{"compound": "pyrochlore V2Lu2O7", "system": "-1.2% uniaxial deformation along [110]", "method": "r²SCAN+D3(BJ)", "volume per atom [Å3/atom]": 10.9}
{"compound": "PtTi3", "space_group": "Pm-3n", "method": "r2SCAN meta-GGA", "mean density of states in a window of roughly ±0.2 eV centred on EF [states/eV per atom]": 1.193}
{"compound": "Hf2ZrSSe5", "space_group": "P3m1", "method": "HSE06 hybrid DFT", "theoretical minimum direct band gap [eV]": 1.742}
{"compound": "SnGaYAg", "space_group": "Pmmm", "system": "at the lattice parameters of MgYGaSn", "method": "WC", "mean density of states in a window of roughly ±0.2 eV centred on EF [states/eV per atom]": 0.415, "average vF [10⁵ m/s]": 7.131}
{"compound": "Bi2Ni", "space_group": "C2/m", "system": "under 0.5 GPa", "method": "GGA-PBEsol", "minimum optical phonon frequency ω_min at the Γ point (imaginary modes negative) [cm⁻¹]": 58.73}
{"compound": "SrPbFeNbO6", "space_group": "F-43m", "method": "GGA-PBEsol", "remark": "not the ground state", "volume per atom [Å3/atom]": 12.5}
{"compound": "Ga2Al2LuN5", "space_group": "R3m", "method": "r2SCAN meta-GGA", "hole effective mass (harmonic mean over directions) [m0]": 0.721}
{"compound": "MnSr2O4", "space_group": "I4/mmm", "system": "+2.4% equibiaxial strain in (100), other strain components zero", "method": "r2SCAN meta-GGA", "remark": "not the ground state", "minimum optical phonon frequency ω_min at the Γ point (imaginary modes negative) [cm⁻¹]": -146.1}
{"compound": "PbAuLiTe2", "space_group": "P2/c", "method": "N12", "effective mass of electrons [m0]": 0.39}
{"compound": "ordered Si2.5GeSn0.5C", "space_group": "R3m", "method": "PET-MAD-S 1.6 (machine-learned potential)", "volume per atom [Å3/atom]": 17.3}
{"compound": "Cr3N", "space_group": "P6_322", "system": "(0001)-plane biaxial strain: -3%", "method": "DFT-LDA", "volume per atom [Å3/atom]": 9.4}
{"compound": "ZrCuGe", "space_group": "P63/mmc", "method": "HSE06 hybrid DFT", "formation energy from the elements [eV atom⁻¹]": -0.63}
{"compound": "Ca4AsS2Cl", "space_group": "I4/mmm", "method": "DFT-LDA", "volume per atom [Å3/atom]": 23.0}
{"compound": "Ga4InAgS4Se4", "space_group": "P-42m", "method": "r2SCAN meta-GGA", "minimum optical phonon frequency ω_min at the Γ point (imaginary modes negative) [cm⁻¹]": 38.61}
{"compound": "AlIn5SbAs5", "space_group": "P1", "method": "r2SCAN meta-GGA", "maximum phonon frequency at Γ (simulation cell) [cm⁻¹]": 315.0, "mixing enthalpy with respect to Cm In6SbAs5 and Cm Al6SbAs5 [meV per atom]": 5.473}
{"compound": "Cs4OI2", "space_group": "I4/mmm", "method": "AM05", "remark": "doubtful", "hole effective mass (harmonic mean over directions) [m0]": 1.105}